First-principles data

compound & system & theory & remark & result \\
\hline
amorphous SiO2 with 4.1 OH per nm² & band of the C-C stretch of CH3 bonded to C (mixed with the N-C stretch of CH2 bonded to C and N; the lower in wavenumber of 2 such; one mode per cell) at the reacting site before the step O-H* + (O)2Hf(NEtMe)2* → (O)3Hf(NEtMe)* + HNEtMe (earlier: Hf(NEtMe)4 binds at O-H and loses NEtMe as HNEtMe, then the grafted group loses NEtMe as HNEtMe to another O-H), 1.5 nm² cell & rev-vdW-DF2 & such values missed their lab check in r2SCAN+rVV10; one small patch, and a learned potential made the glass & harmonic wavenumber 874 1/cm \\
amorphous 1:2:1 indium-gallium-zinc oxide & O atom (neighbours Ga at 1.90 Å (which has 4 O), Zn at 1.99 Å (4 O), Zn at 2.00 Å (5 O), In at 2.19 Å (5 O)), defect-free, quenched sample 5, rearranged to a lower form, 1 eV broadening, energy scale calibrated to ZnO's measured peak & LAK with a full core hole on r2SCAN geometries & not checked against measurements; a learned potential made the glass & O K-edge σ$_{abs}$ at peak 1 of 2 1.37 Mb; O K-edge absorption cross section at the 2nd of 2 peaks 0.57 Mb \\
amorphous Al$_2$O$_3$ with 7.2 F atoms/nm² & N atom (bonded to 2 C and Si, and to Al of the surface; N-C 1.49 Å, N-Si 1.79 Å, N-surface Al 2.22 Å) of intact adsorbed SiMe2(NMe2)2, coverage 0.90 per nm² & PBEsol ΔSCF on r2SCAN+rVV10 geometries & its lab check passed, but had no case like this; one small patch, and a learned potential made the glass; the surface is metastable, as it has a lower form & N 1s BE (vs. E$_{vac}$ of the adsorbate-free surface, one-point calibration to experiment) 406.35 eV \\
Ga dangling bond back-bonded to three N atoms near the interface of SiO$_2$ on the polar faces of Al$_{0.25}$Ga$_{0.75}$N & 0.6 Å into the Al0.25Ga0.75N from interface 1, the metal face, (0001), of Al0.25Ga0.75N against SiO2, total charge 0, reaction: among the atoms of Ga-Cl + H2O, a step that breaks Al-Cl and forms Al-O & HSE06 & one path at one site in one model; the reactants have a lower arrangement; not checked against measurements & reaction energy (negative = exothermic) -1.52 eV \\
amorphous 1:1:2 indium-gallium-zinc oxide & O atom (neighbours Ga at 1.87 Å (which has 4 O), Ga at 1.87 Å (4 O), Zn at 1.92 Å (4 O)), defect-free, quenched sample 7, rearranged to a lower form, 1 eV broadening, energy scale calibrated to ZnO's measured peak & r2SCAN with half a core hole & such values missed their lab check; a learned potential made the glass & O K-edge absorption threshold (taken at a cross-section of 0.25 Mb) 532.50 eV; absorption-weighted mean photon energy ⟨E⟩ at the O K edge from 528 to 548 eV 539.03 eV; O K-edge absorption peak energy (single peak) 537.3 eV \\
reaction Hf(cyclo[CCHCHCHCH])Cp(NH)* → HfCp(NH)* + cyclo[CCHCHCHCH]* on Hf/N-terminated HfN(100) & - & r2SCAN+rVV10//rev-vdW-DF2 & this method puts whole depositions too far uphill & reaction energy at infinite separation of the adsorbed species 0.89 eV \\
monoclinic ZrO$_2$ & Te-for-O substitution (Te$_{\mathrm{O}}$), charge -1, spin 1/2, on the O site with 3 Zr at a mean 2.09 Å, about C1 symmetry, nucleus: Zr with 6 O at 2.11 to 2.26 Å and 1 Te at 2.60 Å, with the most spin & HSE06 & hardly checked against measurements for such a metal; much of the isotropic part may be the PAW potential's error; the isotropic part is numerically unsure by about 3 MHz; the orbital term is left out, and may be large; the isotropic part lacks core polarization & ⁹¹Zr Fermi contact term A$_{iso}$ 58.4 MHz \\
gaseous Fe(cod) & name: (1,5-cyclooctadiene)iron & binary-encounter-Bethe (BEB) theory on G0W0 levels//ωB97X-D3(BJ) & not checked against measurements; spin-contaminated & σ$_{ion}$ (total, electron impact, 8 eV) 0.522 Å²; σ$_{ion}$ (total, electron impact, 10 eV) 1.42 Å²; σ$_{ion}$ (total, electron impact, 12 eV) 2.77 Å²; σ$_{ion}$ (total, electron impact, 15 eV) 5.89 Å²; σ$_{ion}$ (total, electron impact, 20 eV) 11.6 Å²; σ$_{ion}$ (total, electron impact, 30 eV) 19.7 Å² \\